Calculated properties

Q: What does DFT-PBEsol give for CsIn4Cl5 (I4/m)?
A: The CBM effective mass is 0.59 m_0.

Q: What does DD-r2SCANH give for NaIn3P2S2 (P-4m2)?
A: The computed energy band gap is 2.2 eV.

Q: What does DFT-PBEsol give for K2LiScBr6 (I4/m)?
A: The atomic volume is 29 Å3/atom.

Task: estimate the DFT-HSE06 result for AgCu2PSe4 (I-42m) (remark: doubtful: it includes the strain energy of another functional's geometry).
Answer: formation energy from the elements -0.3 eV/atom

Task: estimate the M05-2X result for BaAgSb (P6_3/mmc).
Answer: computed lowest direct band-gap energy E_dir 3.148 eV

Task: estimate the r2SCAN+D3(BJ) result for Sr2InBiO6 (C2/m) (remark: doubtful: it includes the strain energy of another functional's geometry).
Answer: formation energy from the elements -2.2 eV/atom

Task: estimate the optB88-vdW result for Ti2HfSb (P4/mmm).
Answer: lowest q = 0 optical phonon frequency ν_opt (minus sign if imaginary) 110.9 1/cm

Q: What does DFT-PBEsol give for Cu2CdPbS2Se2 (C2)?
A: The atomic volume is 23 Å3/atom.